DFT results

According to HSE12, a (11-20) slab of rhombohedral ordered Hf0.5Ti1.5CN in R3m, No. 160 (film thickness 7.7 Å) has a vacuum work function of 3.26 eV.
According to DFT-LDA, a (100) slab of tetragonal BaMgPtGe2 in I-4m2, No. 119 (film thickness 4.4 Å) has a vacuum work function of 2.93 eV.
According to DFT (PBEsol), a (001) slab of tetragonal Ba2VO4 in I4/mmm, No. 139 (film thickness 19.9 Å) has a vacuum work function of 1.18 eV.
At the DFT (PBEsol) level, the (110) surface of TaNbMoMn in P4mm (11.0 Å film) shows a vacuum work function of 4.57 eV.
At the WC level, a (110) slab of orthorhombic Zr2ZnIn in Pmmm, No. 47 (film thickness 7.4 Å) shows a vacuum work function of 3.84 eV.
According to DFT (PBEsol), a (110) slab of tetragonal ordered IrIn0.5Ga0.5 in P4/mmm, No. 123 (film thickness 12.6 Å) has a vacuum work function of 4.91 eV.
According to DFT (PBEsol), a (110) slab of tetragonal MnPdGa2 in P4/mmm, No. 123 (film thickness 3.9 Å) has a vacuum work function of 4.62 eV.
According to HSE12s, a (100) slab of monoclinic Ba2In3Bi2 in C2/m, No. 12 (film thickness 17.3 Å) has a vacuum work function of 3.48 eV.
According to r2SCAN+rVV10, a (110) slab of tetragonal MgY3Ir2 in P4/mmm, No. 123 (film thickness 9.8 Å) has a vacuum work function of 3.52 eV.
According to DFT-LDA, the (110) surface of ScZrZn2 in Fm-3m (4.7 Å film) has a vacuum work function of 3.72 eV.
According to r2SCAN meta-GGA, a sheet of As3Se4 has a vacuum work function of 4.53 eV.
According to DFT (PBEsol), a (110)-oriented film of TiFe2Rh (with a thickness of about 8 Å) (remark: doubtful) has a vacuum work function of 4.63 eV.
At the DFT (PBEsol) level, the (110) surface of Ti4RhAg in P4/mmm (6.4 Å film) shows a vacuum work function of 4.06 eV.
According to r2SCAN meta-GGA, the (100) surface of CoPtCu2 in I-4m2 (5.5 Å film) has a vacuum work function of 4.82 eV.
At the r2SCAN+rVV10 level, a (001) slab of tetragonal ZrNi4P2 in P42/mnm, No. 136 (film thickness 5.3 Å) shows a vacuum work function of 4.51 eV.
At the PBEsol+SOC level, the (001) surface of Co2Ni in I41/amd (10.3 Å film) shows a vacuum work function of 4.76 eV.
At the MGGAC level, a neutral Sb vacancy defect (Vac_Sb) (site 3 of 3) in a sheet of BiSbSeTe2 (cell size N_atoms = 30) (remark: doubtful: the cell, or its vacuum, may be too small for this result) shows a vacuum work function of 5.60 eV.
According to r2SCAN meta-GGA, a (110) slab of orthorhombic YWC2 in Pnma, No. 62 (film thickness 5.8 Å) has a vacuum work function of 3.71 eV.
At the rev-vdW-DF2 level, the (11-20) surface of InAuCuBi in P3m1 (8.7 Å film) shows a vacuum work function of 4.56 eV.
According to DFT (PBEsol), a (100) slab of tetragonal La6AgGa in I4/mmm, No. 139 (film thickness 5.3 Å) has a vacuum work function of 3.07 eV.
According to HSEsol, a (101) slab of tetragonal Y5PdIn4 in P4/mmm, No. 123 (film thickness 6.9 Å) has a vacuum work function of 3.68 eV.
At the DFT-LDA level, a (11-20) slab of hexagonal Ti2PtAgAl2 in P-6m2, No. 187 (film thickness 8.8 Å) shows a vacuum work function of 4.89 eV.
At the r2SCAN meta-GGA level, a (100)-oriented film of SrCuZnGe2 (film thickness ~9 Å, plane indexed on the ordered lattice, In replacing the outermost Zn atoms) shows a vacuum work function of 3.83 eV.
According to SCAN+rVV10, a (111) slab of cubic Mn in Pm-3n, No. 223 (film thickness 6.6 Å) (remark: doubtful) has a vacuum work function of 3.68 eV. Measurements on Mn (I-43m) find a work function of 4.1 eV (photoelectric).